| Formula | Symmetry | System | Method | Remark | Result |
|---|---|---|---|---|---|
| VIrAl2 | Fm-3m | (1 1 0) slab, thickness t = 6.4 Å | HLE17 | doubtful | work function 5.07 eV |
| Cr2GaC MAX phase | - | substitutional Sc on the Cr site, on 1 of 16 sublattice sites | GGA-PBEsol | doubtful: the cells may be in different spin or electronic states, so their differences needn't come from the stated change | substitution energy -0.54 eV |